Simulation summary

formula	space group	system	functional	remark	result
alpha-lithium magnesium nitride	F-43m	-	PET-OMAD-S (machine-learned potential)	-	arithmetic mean of the Voigt and Reuss shear moduli 81.61 GPa; aggregate Young's modulus Y (VRH) 193.5 GPa; second-order elastic constant C11 267.9 GPa; second-order elastic constant C12 19.82 GPa; second-order elastic constant C44 61.28 GPa; Poisson's ratio from the Hill-averaged bulk and shear moduli 0.185
Hf2ZrTe3S2Se	Cm	-	rVV10	-	formation energy from the elements -1.2 eV per atom
Hf2Pb	I4/mcm	-	OFR2	-	D(E) averaged from about 0.2 eV below to about 0.2 eV above EF 0.374 states/eV per atom
Cu2SnCl6	R3	+1.5% (0001) biaxial strain	rVV10	-	E_strained − E_unstrained 1.834 meV atom⁻¹; mean in-plane normal stress in the tension-positive convention 0.801 GPa
MgCd4SeTe4	Imm2	-	r²SCAN	-	density ρ 5.281 g/cm³; average nearest-neighbor distance ⟨dNN⟩ 2.770 angstrom; cell length a 4.569 angstrom; b lattice parameter 4.576 angstrom; unit cell dimension c 31.99 angstrom; mean bond length between the Cd site and its 4 nearest neighbours 2.814 angstrom
Ta4NiCo	I422	-	r²SCAN	without LO-TO splitting	highest optical phonon frequency at Γ 336 1/cm
Na2Li2SnO4	C2/m	-	SevenNet-l3i5+D3(BJ) (machine-learned potential)	without LO-TO splitting	highest optical phonon frequency at Γ 617 1/cm
MnVCo6Ga4	C2/m	-	MACE-MPA-0 (machine-learned potential)	-	mean atomic volume 12 Å^3/atom